DFT results

Formula; Symmetry; Functional; Result
gallium(III) oxide (Ga₂O₃); Ia3̄; r²SCAN; nearest-neighbour bond length d(Ga–O) 1.93 Å
PdAgF₆; P1̄; r²SCAN; "nearest-neighbour bond length d(Pd–F) 1.91 Å; nearest-neighbour bond length d(Ag–F) 2.11 Å"
Ag₂Mg₄Y; Cmmm; r²SCAN; "distance between nearest silver atoms 2.66 Å; nearest-neighbour bond length d(Mg–Ag) 2.75 Å; nearest-neighbour bond length d(Y–Ag) 3.29 Å"
ErCsSiS₄; P2₁2₁2₁; r²SCAN+rVV10; "nearest-neighbour bond length d(Si–S) 2.10 Å; nearest-neighbour bond length d(Er–S) 2.73 Å; nearest-neighbour bond length d(Cs–S) 3.40 Å"
RhLaSi₂; R3̄m; r²SCAN; "nearest-neighbour bond length d(Rh–Si) 2.45 Å; nearest-neighbour bond length d(La–Si) 3.12 Å"
RhCu3; C2/m; r²SCAN; "distance between nearest copper atoms 2.54 Å; nearest-neighbour bond length d(Rh–Cu) 2.58 Å"
PdRu₃Ti₈; P4/mmm; r²SCAN; "nearest-neighbour bond length d(Ti–Ru) 2.64 Å; nearest-neighbour bond length d(Ti–Pd) 2.73 Å"
Pd₆SiSb₂; P6̄2m; r²SCAN; "nearest-neighbour bond length d(Pd–Si) 2.46 Å; nearest-neighbour bond length d(Pd–Sb) 2.68 Å"
Cs₁₀Po₄S; I4/m; r²SCAN+rVV10; "nearest-neighbour bond length d(Cs–S) 3.59 Å; nearest-neighbour bond length d(Cs–Po) 3.87 Å"
Ca2Au3Sb; Pmm2; r²SCAN; "distance between nearest gold atoms 2.73 Å; nearest-neighbour bond length d(Au–Sb) 2.73 Å; nearest-neighbour bond length d(Ca–Au) 3.14 Å"
CaPt3Al2; P6/mmm; r²SCAN; "nearest-neighbour bond length d(Pt–Al) 2.53 Å; nearest-neighbour bond length d(Ca–Al) 3.23 Å"
In₄Cs₂O₇; P3̄1m; r²SCAN; "nearest-neighbour bond length d(In–O) 2.06 Å; nearest-neighbour bond length d(Cs–O) 3.15 Å"